Computed values

Compound  Symmetry  Method  Result
Hf2TaBi  P4/mmm  DFT (r2SCAN)  D(E_F) with spin-orbit interaction 0.64 per eV per atom
BiNa₂S₄Sc  P2/m  r²SCAN shifted to the HSE06 gap + spin-orbit coupling  n_∞ 2.62; optical permittivity ε_opt 6.87; 589 nm refractive index 2.89; optical anisotropy Δn in the long-wavelength limit 0.318; optical birefringence at 589 nm 0.476; threshold energy for direct absorption of 1 per micrometer 2.63 eV